## Cu3NbTe2S2 [Cmm2]
r2SCAN results
⟨ħω_LO⟩: 34 meV